DFT results

monoclinic InAlS₂ (C2/c) | SG4 | mean atomic volume: 22.8 A^3/atom
tetragonal K₂CaCdBi₂ (P4̄m2) | SCAN+rVV10 | mean atomic volume: 35.3 A^3/atom
rhombohedral RbBaSrTlI₆ (R3) | vdW-DF2 | mean atomic volume: 54.4 A^3/atom
orthorhombic HfRu₂TiO₈ (Cmmm) | r²SCAN | mean atomic volume: 11.0 A^3/atom
Zn2Ge2P3Sb (C2), -3.6% uniaxial strain along [010] | HSE06 | mean atomic volume: 21.7 A^3/atom
hexagonal MgTi₅ (P6̄m2) | r²SCAN | mean atomic volume: 18.0 A^3/atom
tetragonal LaIr₂Ga₂ (I4/mmm) | MACE-MPA-0 (machine-learned potential) | mean atomic volume: 19.2 A^3/atom
monoclinic TaSe₂H (Cm) | rev-vdW-DF2 | mean atomic volume: 17.1 A^3/atom